Calculated properties

## non-crystalline Ge0.39Se0.37As0.24
r²SCAN+rVV10 results
remark: a learned potential made the glass
mass density: 4.802 g cm⁻³
E: 35.6 GPa
CN_avg: 3.03
bond length (mean): 2.456 Å
per-atom formation energy: -0.0602 eV per atom

## non-crystalline Se0.58S0.29As0.13
r²SCAN+rVV10 results
remark: a learned potential made the glass
mass density: 3.614 g cm⁻³
E: 10.7 GPa
CN_avg: 2.13
bond length (mean): 2.304 Å
per-atom formation energy: 0.0618 eV per atom

## non-crystalline Ti0.74Ta0.19Ba0.07O2.02
r²SCAN with HSE06's shift results
remark: a learned potential made the glass
theoretical E_g (Tauc): 4.10 eV
refractive index n at λ = 633 nm: 2.314

## amorphous Fe39Co38B23
r2SCAN results
remark: a learned potential made the glass
mass density: 7.757 g cm⁻³
CN_avg: 12.2
bond length (mean): 2.424 Å
per-atom formation energy: -0.00285 eV per atom